According to HISS, interstitial C near the interface of SiO2 on the polar faces of 4H-SiC (model 3) (5.0 Å into the amorphous SiO2 from interface 2, the C face, (000-1), of 4H-SiC against SiO2, bonded to 1 O + 1 Si at charge +2, bonded to 1 O + 2 Si at charge -2) (remark: one site in one model; a metastable level in HSE06; includes a wider rearrangement of the stack; the same calculation in HSE06 missed its lab check) has a +1/0 CTL referenced to the 4H-SiC VBM of 0.31 eV.